Computed values

When TiZr2Pb3O9 [No. 38] (under biaxial strain of -3% in the (100) plane) is calculated with r2SCAN, the strain energy per atom is 19.20 meV atom⁻¹ and the mean in-plane stress (negative in compression) is -8.065 GPa.
We ran rigid-ion Morse (force field) on Ti3SrBa2O9 [No. 99] (under biaxial strain of -2.4% in the (001) plane) (remark: doubtful) and found that its strain energy per atom is 10.98 meV atom⁻¹ and its mean in-plane stress (negative in compression) is -6.059 GPa.